B2 ScRu by PET-OMAD-S (machine-learned potential) → Hill shear modulus 48.80 GPa, modulus of elasticity (Hill average) 131.3 GPa, elastic tensor component C11 227.2 GPa, elastic tensor component C12 98.07 GPa, elastic tensor component C44 40.43 GPa, highest Γ-point phonon frequency of the simulation cell 270.1 cm^-1; vs experimental value: Young's modulus = 155 GPa (B2)
tetragonal YScCd (I4mm, no. 107) by SevenNet-l3i5 (machine-learned potential) → Hill shear modulus 15.53 GPa, modulus of elasticity (Hill average) 41.42 GPa, elastic tensor component C11 58.01 GPa, elastic tensor component C12 30.88 GPa, elastic tensor component C13 36.48 GPa, elastic tensor component C33 50.02 GPa
tetragonal FrCdI2Cl (P4/mmm, no. 123) by optPBE-vdW → Hill shear modulus 11.41 GPa, modulus of elasticity (Hill average) 29.42 GPa, highest Γ-point phonon frequency of the simulation cell 181.3 cm^-1, Poisson's ratio (Hill) 0.290, longitudinal sound velocity vl (polycrystalline) 2.710 km/s, polycrystalline shear wave velocity 1.474 km/s
SrCa3Se4 (Pm-3m) by PET-OMAD-S (machine-learned potential) → Hill shear modulus 31.11 GPa, modulus of elasticity (Hill average) 77.26 GPa, highest Γ-point phonon frequency of the simulation cell 187.8 cm^-1, alloy formation enthalpy from the Fm-3m parent compounds SrSe and CaSe 19.72 meV/atom, Poisson's ratio (Hill) 0.242, longitudinal sound velocity vl (polycrystalline) 4.717 km/s
tetragonal LaPtGa3 (I4mm, no. 107) by PET-OMAD-S (machine-learned potential) → Hill shear modulus 30.04 GPa, modulus of elasticity (Hill average) 81.16 GPa, elastic tensor component C11 120.3 GPa, elastic tensor component C12 67.73 GPa, elastic tensor component C13 74.92 GPa, elastic tensor component C33 148.1 GPa
Yb2BiTe (R-3m) by SevenNet-l3i5 (machine-learned potential) → Hill shear modulus 9.08 GPa, modulus of elasticity (Hill average) 24.90 GPa, elastic tensor component C11 37.76 GPa, elastic tensor component C12 22.21 GPa, elastic tensor component C13 34.13 GPa, elastic tensor component C33 59.69 GPa
orthorhombic SrCaMg4In2Sn2 (Amm2, no. 38) by PET-MAD-S 1.6 (machine-learned potential) → Hill shear modulus 24.05 GPa, modulus of elasticity (Hill average) 59.78 GPa, Poisson's ratio (Hill) 0.243, longitudinal sound velocity vl (polycrystalline) 4.107 km/s, polycrystalline shear wave velocity 2.393 km/s, ΘD (elastic) 262.3 K
BaMgTe2 (R3m) by MACE-MPA-0 (machine-learned potential) → Hill shear modulus 17.69 GPa, modulus of elasticity (Hill average) 45.92 GPa, elastic tensor component C11 58.14 GPa, elastic tensor component C12 28.67 GPa, elastic tensor component C13 22.57 GPa, elastic tensor component C33 77.99 GPa
cubic LiTiPdTl (F-43m, no. 216) by PET-OMAD-S (machine-learned potential) → Hill shear modulus 35.34 GPa, modulus of elasticity (Hill average) 95.77 GPa, elastic tensor component C11 128.7 GPa, elastic tensor component C12 100.6 GPa, elastic tensor component C44 64.40 GPa, Poisson's ratio (Hill) 0.355
monoclinic Ga4AsP3 (Cm, no. 8) by r2SCAN → Hill shear modulus 54.54 GPa, modulus of elasticity (Hill average) 134.4 GPa, highest Γ-point phonon frequency of the simulation cell 364.7 cm^-1, alloy formation enthalpy from the P63mc parent compounds GaAs and GaP 6.815 meV/atom, Poisson's ratio (Hill) 0.232, HV (empirical estimate) 8.235 GPa
tetragonal NaGaGeO4 (I-4, no. 82) by LDA (remark: doubtful: it relaxed to a cell whose proportions differ from the given one's by over 8%) → Hill shear modulus 20.00 GPa, modulus of elasticity (Hill average) 52.24 GPa, elastic tensor component C11 104.2 GPa, elastic tensor component C12 38.08 GPa, elastic tensor component C13 38.93 GPa, elastic tensor component C33 37.02 GPa
hexagonal RbBaP (P63/mmc, no. 194) by MACE-MPA-0 (machine-learned potential) → Hill shear modulus 16.90 GPa, modulus of elasticity (Hill average) 42.80 GPa, elastic tensor component C11 59.46 GPa, elastic tensor component C12 34.16 GPa, elastic tensor component C13 15.18 GPa, elastic tensor component C33 39.98 GPa
rhombohedral Sb2S2Te (R-3m, no. 166) by PET-OMAD-S+D3(BJ) (machine-learned potential) → Hill shear modulus 22.25 GPa, modulus of elasticity (Hill average) 57.41 GPa, elastic tensor component C11 76.87 GPa, elastic tensor component C12 28.01 GPa, elastic tensor component C13 34.57 GPa, elastic tensor component C33 62.55 GPa
orthorhombic ZnGa3Ge4 (Imm2, no. 44) by PET-OMAD-S (machine-learned potential) (remark: doubtful: it relaxed to a cell whose proportions differ from the given one's by over 8%) → Hill shear modulus 5.70 GPa, modulus of elasticity (Hill average) 16.59 GPa, Poisson's ratio (Hill) 0.455, longitudinal sound velocity vl (polycrystalline) 3.244 km/s, polycrystalline shear wave velocity 0.935 km/s, ΘD (elastic) 121.2 K
trigonal NaLiZrF6 (P312, no. 149) by PBEsol → Hill shear modulus 26.55 GPa, modulus of elasticity (Hill average) 67.63 GPa, highest Γ-point phonon frequency of the simulation cell 568.5 cm^-1, alloy formation enthalpy from the P-31m parent compounds Na2ZrF6 and Li2ZrF6 13.23 meV/atom, Poisson's ratio (Hill) 0.274, longitudinal sound velocity vl (polycrystalline) 4.958 km/s
tetragonal Li2BaTiO4 (I-42m, no. 121) by MACE-MPA-0 (machine-learned potential) → Hill shear modulus 32.44 GPa, modulus of elasticity (Hill average) 84.49 GPa, elastic tensor component C11 130.9 GPa, elastic tensor component C12 57.98 GPa, elastic tensor component C13 45.20 GPa, elastic tensor component C33 94.45 GPa
tetragonal NaLiSe (P4/nmm, no. 129) by PBEsol → Hill shear modulus 20.57 GPa, modulus of elasticity (Hill average) 50.74 GPa, elastic tensor component C11 66.66 GPa, elastic tensor component C12 7.21 GPa, elastic tensor component C13 20.49 GPa
monoclinic Ag2CdSnS2Se2 (C2, no. 5) by PBEsol → Hill shear modulus 14.52 GPa, modulus of elasticity (Hill average) 40.15 GPa, Poisson's ratio (Hill) 0.382, longitudinal sound velocity vl (polycrystalline) 3.729 km/s, polycrystalline shear wave velocity 1.629 km/s, ΘD (elastic) 186.4 K
Sc2ZrN3 (Immm) by SevenNet-l3i5 (machine-learned potential) → Hill shear modulus 131.6 GPa, modulus of elasticity (Hill average) 326.0 GPa, Poisson's ratio (Hill) 0.239, longitudinal sound velocity vl (polycrystalline) 8.547 km/s, polycrystalline shear wave velocity 5.008 km/s, ΘD (elastic) 726.7 K
Ir2Zn3 (P-3m1) by BEEF-vdW → Hill shear modulus 44.20 GPa, modulus of elasticity (Hill average) 119.2 GPa, elastic tensor component C11 198.2 GPa, elastic tensor component C12 108.0 GPa, elastic tensor component C13 71.48 GPa, elastic tensor component C33 287.8 GPa
orthorhombic CsAgO2 (Pmmm, no. 47) by SevenNet-l3i5+D3(BJ) (machine-learned potential) → Hill shear modulus 20.78 GPa, modulus of elasticity (Hill average) 54.14 GPa, Poisson's ratio (Hill) 0.303, longitudinal sound velocity vl (polycrystalline) 3.593 km/s, polycrystalline shear wave velocity 1.911 km/s, ΘD (elastic) 234.6 K
orthorhombic MnCoB (Ima2, no. 46) by SevenNet-0 (machine-learned potential) → Hill shear modulus 84.24 GPa, modulus of elasticity (Hill average) 220.6 GPa, highest Γ-point phonon frequency of the simulation cell 538.8 cm^-1, Poisson's ratio (Hill) 0.309, longitudinal sound velocity vl (polycrystalline) 6.266 km/s, polycrystalline shear wave velocity 3.294 km/s
orthorhombic Cs2CaClI3 (Immm, no. 71) by PBEsol → Hill shear modulus 5.78 GPa, modulus of elasticity (Hill average) 15.30 GPa, Poisson's ratio (Hill) 0.325, longitudinal sound velocity vl (polycrystalline) 2.400 km/s, polycrystalline shear wave velocity 1.224 km/s, ΘD (elastic) 115.3 K
monoclinic Zr6ScGa2P3 (C2/m, no. 12) by MACE-MPA-0 (machine-learned potential) → Hill shear modulus 45.46 GPa, modulus of elasticity (Hill average) 119.0 GPa, Poisson's ratio (Hill) 0.309, longitudinal sound velocity vl (polycrystalline) 5.370 km/s, polycrystalline shear wave velocity 2.822 km/s, ΘD (elastic) 346.2 K